Simulation summary

Co₂Ni₃Pt₅Cu₆ (P1), ordering with P1 symmetry, 47% of pairs unlike
functional: SevenNet-0 (machine-learned potential)
ΔE relative to the P1 ordered structure (59% unlike pairs): 54.92 meV atom⁻¹